Calculated properties

| Formula | Case | Theory | Remark | Result |
|---|---|---|---|---|
| the reaction CH3CH2OH* → CH3CHOH* + H* on Ir(111) precovered with 1.9 (Cp) per nm² | 1.61 nm² cell | rev-vdW-DF2 | the layer has a lower arrangement that the search missed | r(C···H) of the scissile bond in the transition structure 1.55 Å; magnitude of the TS imaginary frequency with the slab atoms held fixed 779 cm^-1; Bader charge on the adsorbate in the transition state (net) 0.05 e; ΔZPE‡ (forward) -0.15 eV |
| gaseous Zn(OtBu) | name: (tert-butoxo)zinc | binary-encounter-Bethe (BEB) theory on Hartree-Fock orbitals with an ωB97M-V threshold | this method missed its lab check | peak total electron-impact ionisation cross-section 14.9 Å² |
| P migration along the N-terminated Rh(111)/TiN(111) coincidence interface | 16:13 coincidence cell, rotation angle 13.9°, TiN strained by -0.4% and -0.4% | GGA-PBEsol | the same calculation in r2SCAN missed its lab check; an idealized interface | segregation energy from the energetically most favorable site in bulk rhodium (negative if exothermic) -0.56 eV |
| C adsorbate on a stepped Ru(10-15) slab | carbon coverage of 1.0 nm⁻², most stable position | rev-vdW-DF2 | this method missed its lab check on pure metals | adsorption energy of carbon with respect to gaseous CH4 less 2 H2 (negative values are exothermic) 1.02 eV |